Calculated properties

RPBE on rescaled rev-vdW-DF2 geometries gives Rh(110) with subsurface interstitial H (H coverage of 1.6 atoms/nm², most favorable site at most 2.15 Å beneath the surface) (remark: the same calculation in rev-vdW-DF2 missed its lab check on pure metals) an absorption energy of H relative to ½ H2(g) (negative = exothermic) of 0.36 eV and a relative energy vs. surface H of 0.63 eV.